DFT results

According to HSE06 hybrid DFT, N on C's site with added H near the interface of nitrided SiO2 on the polar faces of 4H-SiC (6.4 Å into 4H-SiC from interface 1, Si face (0001) of 4H-SiC against nitrided SiO₂) (remark: one site in one model; the passivant doesn't stay bonded at the defect; this method missed its lab check) has a Fermi-contact term A_iso for H-1, atom of highest spin density, q = +1 of 991.9 MHz.